First-principles data

With r²SCAN+rVV10, we obtain for the reaction Mo(CO)6 → Mo(CO)5* + CO on α-cristobalite SiO2(101) surface with 4.9 Si-H groups per nm² (lateral cell area: 1.63 nm²) (remark: the saddle may be that of another motion) a d_TS(Mo–O) of the bond formed in the reaction of 3.01 angstrom, a d_TS(Mo–C) of the bond cleaved in the reaction of 3.28 angstrom, a lower bound on the saddle-point imaginary frequency of 59 cm⁻¹ and a ΔZPE‡ relative to the separated reactants of -0.03 eV.

With rev-vdW-DF2//r²SCAN+rVV10, we obtain for the reaction C5H7N2* + H2 → IMe + H* at a full inhibitor layer of 1,3-dimethylimidazol-2-ylidene (bound by IMe → C5H7N2* + ½ H2; 3.4 per nm²) on bare tungsten(110) (lateral cell area: 1.48 nm²) (remark: r2SCAN+rVV10 missed its lab check on layers' densities and losses) an adsorbed-product state energy with respect to the isolated reactants of -0.27 eV, an overall reaction energy, separated reactants to separated products of 1.46 eV and a by-product desorption energy of 1.73 eV.

With rev-vdW-DF2//r²SCAN+rVV10, we obtain for the reaction Mo(cht)(CO)2* + H2 → Mo(cht)(CO)2(H2) (which leaves the surface) on amorphous HfO2 with 6.7 OH per nm², carrying the product of Mo(cht)(CO)3 → Mo(cht)(CO)2* + CO (1.19 nm² cell) (remark: not checked against measurements; a higher saddle may lie on the way; one patch of a glass that a learned potential made; the precursor's own reaction is doubtful; the reference surface relaxed to a lower form; the surface rearranged as it relaxed) an activation energy from the adsorbed state of 0.75 eV and a ΔE_TS (vs. separated reactants) of 0.65 eV.

Calculations on the reaction Ru(chd)(CO)2* + H2 → RuH(CO)2(chd·H)* on amorphous MoO3 with 4.1 OH per nm² (a model of molybdenum's native oxide), carrying the product of Ru(chd)(CO)3 → Ru(chd)(CO)2* + CO (lateral cell area: 1.46 nm²) with optB88-vdW//r²SCAN+rVV10 (remark: not checked against measurements; its electronic state is in doubt; one patch of a glass that a learned potential made; the precursor's own reaction is doubtful) yield an activation energy from the adsorbed state of 0.72 eV and a ΔE_TS (vs. separated reactants) of 0.64 eV.

Calculations on the reaction [C7H8N]* + MoCl5 → Cl* + [C7H8N]MoCl4 at a full inhibitor layer of p-toluidine (bound by toluidine → C7H8N* + ½ H2; 5.6 per nm²) on bare (100) face of TiN (lateral cell area: 1.78 nm²) with optB88-vdW//r²SCAN+rVV10 (remark: not checked against measurements; from a constrained structure, not a true saddle; the adsorbed precursor is ionized, so this holds only at about one per cell) yield an activation energy from the adsorbed state of 8.16 eV.

With HSE06-D3(BJ)//r²SCAN+rVV10, we obtain for the reaction O-[C3H9Si]* + HfCl4 → O-HfCl3* + [C3H9Si]Cl at a full inhibitor layer of (dimethylamino)trimethylsilane (bound by SiMe3(NMe2) + H* → SiC3H9* + C2H7N; 3.4 per nm²), less one molecule per cell, on OH/H-terminated Si(100)-(2×1) (one of each per dimer, all OH on the same side of the dimer row) (lateral cell area: 1.18 nm²) (remark: not checked against measurements) a ΔE_TS (vs. separated reactants) of 1.04 eV, an activation energy from the adsorbed state of 2.18 eV, an adsorbed-product state energy with respect to the isolated reactants of -1.05 eV and an overall reaction energy, separated reactants to separated products of -0.63 eV.

With r²SCAN+rVV10, we obtain for the reaction Ru(C6H6)(chd) → Ru(chd)* + C6H6* (Ru(C6H6)(chd) = (benzene)(1,3-cyclohexadiene)ruthenium) at a full inhibitor layer of bis(dimethylamino)dimethylsilane (bound by SiMe2(NMe2)2 → SiC6H17N2* + ½ H2; 1.9 per nm²) on bare ruthenium(0001) (lateral cell area: 1.57 nm²) (remark: not checked against measurements; the inhibitors move aside, over an unknown barrier; the top may be a constrained point on the way into the layer) a ΔE_TS (vs. separated reactants) of 0.52 eV.

Calculations on the reaction O-H* + SiCl4 → O-SiCl3* + HCl on amorphous Al2O3 with 7.2 OH per nm² (1.11 nm² cell) with r²SCAN+rVV10 (remark: this method missed its lab check on barriers; a lower path may exist; an adduct forms first, over the path's highest saddle; includes a surface proton's move; one patch of a glass that a learned potential made; other bonds change too; the slab has a lower form) yield an activation energy from the adsorbed state of 0.20 eV.

Calculations on the reaction Mo(PhEt)2 → Mo(PhEt)* + PhEt (Mo(PhEt)2 = bis(ethylbenzene)molybdenum) on amorphous WO3 with 4.1 OH per nm² (a model of tungsten's native oxide) (1.46 nm² cell) with r²SCAN+rVV10 (remark: this method missed its lab check on barriers; a lower path may exist; from a constrained structure, not a true saddle; its electronic state is in doubt; one patch of a glass that a learned potential made) yield a ΔE_TS (vs. separated reactants) of -0.69 eV.

Calculations on the reaction HfCl4 → HfCl3* + Cl* at a full inhibitor layer of aniline (bound by aniline + OH* → C6H6N* + H2O; 3.3 per nm²) on hydroxylated (0001) face of hexagonal La2O3 at an areal OH density of 10.0 nm⁻² (1.20 nm² periodic slab, gas held at 10 Pa) with transition-state theory on optB88-vdW//r²SCAN+rVV10 (remark: not checked against measurements; a surface atom is drawn up, over an unknown barrier; from a constrained structure, not a true saddle; other bonds change too; the product can fall back, so it assumes a further step that takes 1 s; the slab has a lower form; the surface has many forms, and lower ones may exist; the top may be a constrained point on the way into the layer; with estimated vibrations) yield a log10(r_net / s⁻¹) per site at 150 °C, competing reactions neglected of -2.3, a log10(r_net / s⁻¹) per site at 250 °C, competing reactions neglected of -3.3 and a log10(r_net / s⁻¹) per site at 350 °C, competing reactions neglected of -5.0.

With r²SCAN+rVV10, we obtain for TiCl4 adsorbed on a full inhibitor layer of acetylacetone (enol) (bound by Hacac + OH* → C5H7O2* + H2O; 2.0 per nm²) on amorphous TiO2 surface bearing 4.1 OH groups per nm² (lateral cell area: 1.46 nm²) (remark: not checked against measurements; one patch of a glass that a learned potential made) an adsorption energy for molecular (undissociated) adsorption, negative if favorable of -1.18 eV.

With r²SCAN+rVV10, we obtain for a full inhibitor layer of CF3C2H4SH (bound by CF3C2H4SH → C3H4SF3* + ½ H2) on bare Cu(111) (1.48 nm² cell, 6.1 molecules per nm²) a work function Φ of 5.44 eV.

With transition-state theory on optB88-vdW//r²SCAN+rVV10, we obtain for the reaction Si-H* + Mo(PhEt)2 → Si-Mo(PhEt)(PhEt·H)* (Mo(PhEt)2 = bis(ethylbenzene)molybdenum) on hydrogen-terminated 4H-SiC(0001) surface with one H bonded to each topmost Si (0.98 nm² periodic slab, gas held at 10 Pa) (remark: r2SCAN+rVV10 missed its lab check on sticking probabilities; a higher saddle may lie on the way; a lower path may exist; crowded by its periodic images; on the hexagonally stacked one of this polytype's two terraces; other bonds change too; with estimated vibrations) a common logarithm of the forward reaction rate coefficient (per second, from the adsorbed state) at 250 °C of -16.1.

With transition-state theory on optB88-vdW//r²SCAN+rVV10, we obtain for dicarbonyl(cyclopentadienyl)cobalt adsorbed on bare molybdenum(110) (lateral cell area: 1.12 nm²) (remark: not checked against measurements; a structure isn't fully relaxed; the adsorbed molecule has a nearly broken bond) a molecular desorption activation energy from the local Arrhenius slope at 250 °C of 4.21 eV, a 150 °C rate constant for desorption as the intact molecule, as log10(k/s⁻¹) of -30.2, a 250 °C rate constant for desorption as the intact molecule, as log10(k/s⁻¹) of -20.6, a 350 °C rate constant for desorption as the intact molecule, as log10(k/s⁻¹) of -14.1 and a 450 °C rate constant for desorption as the intact molecule, as log10(k/s⁻¹) of -9.5.

With HSE06-D3(BJ)//r²SCAN+rVV10, we obtain for the reaction Ru(tmm)(CO)3 → Ru(tmm)(CO)2* + CO (Ru(tmm)(CO)3 = tricarbonyl(trimethylenemethane)ruthenium) at a full inhibitor layer of (dimethylamino)trimethylsilane (bound by SiMe3(NMe2) + H* → SiC3H9* + C2H7N; 2.8 per nm²), less one molecule per cell, on hydroxylated wurtzite ZnO(0001), with 5.6 bridging OH per nm² (1.44 nm² cell) (remark: not checked against measurements; from a constrained structure, not a true saddle; the polar slab has an unscreened field) a ΔE_TS (vs. separated reactants) of 1.00 eV, an activation energy from the adsorbed state of 1.86 eV and an E_TS(inhibited) − E_TS(uninhibited), each at its best site of 0.30 eV.

Calculations on tricarbonyl(trimethylenemethane)ruthenium adsorbed on a full inhibitor layer of (dimethylamino)trimethylsilane (bound by SiMe3(NMe2) + H* → SiC3H9* + C2H7N; 2.8 per nm²), less one molecule per cell, on wurtzite CoO(0001) with 5.7 bridging OH per nm² (a model of cobalt's native oxide) (1.40 nm² cell) with transition-state theory on r²SCAN+rVV10 (remark: not checked against measurements; with estimated vibrations) yield a molecular desorption activation energy from the local Arrhenius slope at 250 °C of 0.73 eV, a log₁₀ of the Arrhenius prefactor for desorption of the intact molecule, in s⁻¹, at 250 °C of 17.6, a 150 °C rate constant for desorption as the intact molecule, as log10(k/s⁻¹) of 8.9, a 250 °C rate constant for desorption as the intact molecule, as log10(k/s⁻¹) of 10.6 and a 350 °C rate constant for desorption as the intact molecule, as log10(k/s⁻¹) of 11.7.